Calculated properties

Q: What does DFT-r2SCAN give for orthorhombic Ru$_{2}$Ni$_{3}$Al$_{5}$ (Cmmm, #65)?
A: The DOS within ~0.2 eV of E$_{F}$ is 0.448 states/eV per atom.

Q: What does rMS-RPBEl give for a trigonal Co$_{2}$GaGe$_{2}$(0001) slab (P$\bar{3}$m1, #164) (slab thickness = 14.1 Å)?
A: The DOS within ~0.2 eV of E$_{F}$ is 0.402 states/eV per atom.

Q: What does DFT-HSE06 give for a rhombohedral Pd$_{3}$AuBi$_{6}$Sb$_{2}$(0001) slab (R$\bar{3}$, #148) (slab thickness = 7.9 Å) (remark: doubtful: the cells may differ in a second way, such as a distortion that only some of them made, so their differences needn't come from the stated change)?
A: The DOS within ~0.2 eV of E$_{F}$ is 0.415 states/eV per atom.

Task: estimate the HISS result for a (001) slab of Sc$_{2}$ZrN$_{3}$ (roughly 10 Å in thickness, a {110} face of the cubic parent, outermost scandium substituted with aluminum).
Answer: DOS within ~0.2 eV of E$_{F}$ 0.289 states/eV per atom

Task: estimate the TASK result for rhombohedral CoCu (R$\bar{3}$m, #166).
Answer: DOS within ~0.2 eV of E$_{F}$ 0.431 states/eV per atom, avg. Fermi velocity v$_{F}$ 6.293 10⁵ m/s, spin polarization near the Fermi level -42.44 % and maximum site-projected spin moment 1.864 μB

Q: What does OFR2 give for tetragonal MgRh$_{2}$Ni (I$\bar{4}$m2, #119)?
A: The DOS within ~0.2 eV of E$_{F}$ is 1.078 states/eV per atom and the avg. Fermi velocity v$_{F}$ is 2.034 10⁵ m/s.

Q: What does DFT-HSE06 give for the (100) surface of SrPt2InSb (P21/m) (9.4 Å film)?
A: The DOS within ~0.2 eV of E$_{F}$ is 0.375 states/eV per atom.

Task: estimate the rVV10 result for monoclinic Zr$_{2}$NbTe$_{6}$ (C2/m, #12).
Answer: DOS within ~0.2 eV of E$_{F}$ 0.559 states/eV per atom, G$_{Hill}$ 13.13 GPa, aggregate Young's modulus Y (VRH) 34.31 GPa and ν (Hill average) 0.306